Calculated properties

cubic GaP (gallium phosphide) [F-43m, No. 216], Te_P at the ISF on the (111) plane, charge state +1, relative to its bulk site on the lower-energy side of the polar fault; r2SCAN (VASP) (remark: not checked against measurements; uncertain by about 0.005 eV from the potential step across the fault); E_site (hexagonal stacking, 0.4 Å from the fault midplane toward the anion face) -0.048 eV; site energy at 2.8 Å from the fault center toward the cation face (hexagonal stacking) -0.038 eV; relative energy of the site in a cubic-stacked layer 3.6 Å from the fault centre towards the anion-terminated face -0.011 eV; relative energy of the site with local cubic stacking 5.9 Å from the fault midplane on the cation-face side -0.002 eV; relative energy of the site in a cubic-stacked layer 9.9 Å from the fault centre towards the anion-terminated face 0.000 eV
cubic Si [Fd-3m, No. 227], Tl_Si at the ISF on the (111) plane, charge state -1, relative to its bulk site; PBEsol on rescaled r2SCAN geometries (VASP) (remark: not checked against measurements); E_seg (hexagonal stacking, 0.4 Å from the fault midplane) -0.110 eV; E_seg (hexagonal stacking, 2.8 Å from the fault midplane) -0.078 eV